DFT results

When HfVCo2Si2 [Pmn21, No. 31] is calculated with TASK, the N(E) within ~0.4 eV of E_F is 0.689 states/eV per atom.

When a neutral fluorine interstitial (F_i) in Hf4TaSe5Te5 [P3m1, No. 156] (45-atom cell) is calculated with HSE06+D3(BJ) (remark: doubtful: the cells may differ in a second way, such as a distortion that only some of them made, so their differences needn't come from the stated change), the N(E) within ~0.4 eV of E_F is 0.146 states/eV per atom.

When Au8ZnAl2 [P-1, No. 2] is calculated with r2SCAN+SOC, the N(E) within ~0.4 eV of E_F is 0.233 states/eV per atom.

When a substitutional fluorine impurity at the boron site (F_B) in V3B2 [P4/mbm, No. 127] (1 in 12) is calculated with DFT (PBEsol), the N(E) within ~0.4 eV of E_F is 0.412 states/eV per atom.

When Ba3Sr5Mg [Imm2] is calculated with rev-vdW-DF2, the N(E) within ~0.4 eV of E_F is 1.323 states/eV per atom.

When a neutral antimony antisite on the iridium site (Sb_Ir) (4-fold site) in Sr2MgIr3Sb4 [P-4m2, No. 115] (30-atom cell) is calculated with rMS-RPBEl, the N(E) within ~0.4 eV of E_F is 0.389 states/eV per atom.

When a neutral vacant nickel site (Va_Ni) in SrNiCu2 [R3m, No. 160] (32-atom cell) is calculated with HSE06 hybrid DFT, the N(E) within ~0.4 eV of E_F is 0.352 states/eV per atom.

When a neutral tantalum antisite on the chromium site (Ta_Cr) in TaMo2CrN2 [P4mm, No. 99] (24-atom cell) is calculated with DFT (PBEsol), the N(E) within ~0.4 eV of E_F is 0.433 states/eV per atom, the spin polarisation near the Fermi level is 17.65 %, the net spin magnetic moment per cell is 4.923 μB and the maximum spin magnetic moment on a single atom is 1.823 μB.

We ran r2SCAN-L on CuPSe [Pnma, No. 62] and found that its N(E) within ~0.4 eV of E_F is 0.196 states/eV per atom.

When Nb3Ru7Ir2 [P-4m2, No. 115] is calculated with DFT (PBEsol), the N(E) within ~0.4 eV of E_F is 0.966 states/eV per atom.

We ran HSE06 hybrid DFT on Co3Al [Fm-3m, No. 225] and found that its N(E) within ~0.4 eV of E_F is 0.391 states/eV per atom, its spin polarisation near the Fermi level is -43.67 % and its maximum spin magnetic moment on a single atom is 2.293 μB.

We ran DFT (PBEsol) on a substitutional indium impurity at the tin site (In_Sn) in AgCu4Sn [F-43m, No. 216] (1 in 4) and found that its N(E) within ~0.4 eV of E_F is 0.369 states/eV per atom.

We ran r2SCAN meta-GGA on YNb2Pd9 [I4/mmm, No. 139] and found that its N(E) within ~0.4 eV of E_F is 0.412 states/eV per atom.

When a substitutional scandium impurity at the yttrium site (Sc_Y) in Y3MnAl3Si2 [P-62m, No. 189] (1 in 9) is calculated with HSE06 hybrid DFT (remark: not the ground state), the N(E) within ~0.4 eV of E_F is 0.350 states/eV per atom, the spin polarisation near the Fermi level is 1.45 %, the net spin magnetic moment per cell is 10.19 μB and the maximum spin magnetic moment on a single atom is 3.835 μB.

We ran r2SCAN meta-GGA on a substitutional nitrogen impurity at the oxygen site (N_O) in Cu6MoO8 [Pm-3, No. 200] (1 in 16) (remark: doubtful: the cells may be in different spin or electronic states, so their differences needn't come from the stated change) and found that its N(E) within ~0.4 eV of E_F is 0.254 states/eV per atom, its spin polarisation near the Fermi level is -8.30 % and its net spin magnetic moment per cell is 6.999 μB.

We ran HISS on Li substituting for Zn in Sr2MgZn [P4/mmm] (25% Li) and found that its N(E) within ~0.4 eV of E_F is 0.739 states/eV per atom.

When a substitutional titanium impurity at the tantalum site (Ti_Ta) (3-fold site) in Ta3AlC2 MAX phase (1 in 24) is calculated with DFT (PBEsol), the N(E) within ~0.4 eV of E_F is 0.237 states/eV per atom.

When beta-molybdenum digermanide [I4/mmm, No. 139] is calculated with mBEEF, the N(E) within ~0.4 eV of E_F is 0.199 states/eV per atom.

When Bi4P4Te3S [Pm] is calculated with DFT (PBEsol), the N(E) within ~0.4 eV of E_F is 0.207 states/eV per atom and the ΔE_mix vs. Pnma BiPTe and Pnma BiPS is 10.81 meV per atom.

We ran HSEsol on LaFePtB2 [F222, No. 22] (remark: doubtful: the average over energy may be far from the value at the Fermi level itself, and can even change the other way) and found that its N(E) within ~0.4 eV of E_F is 0.272 states/eV per atom.

When a substitutional calcium impurity at the magnesium site (Ca_Mg) (10-fold site) in Mg5YPt [Cmcm, No. 63] (1 in 30) is calculated with r2SCAN meta-GGA, the N(E) within ~0.4 eV of E_F is 0.459 states/eV per atom.

We ran r2SCAN meta-GGA on a neutral vacant hafnium site (Va_Hf) (site 1 of 2) in Hf4Nb2Al3C3 [C2/c, No. 15] (24-atom cell) and found that its N(E) within ~0.4 eV of E_F is 0.409 states/eV per atom.

When ordered In0.8Ga0.2 [P-1, No. 2] is calculated with HSE06 hybrid DFT, the N(E) within ~0.4 eV of E_F is 0.384 states/eV per atom.

We ran DFT-LDA on Cr3Si-type Nb3Pt and found that its N(E) within ~0.4 eV of E_F is 1.121 states/eV per atom.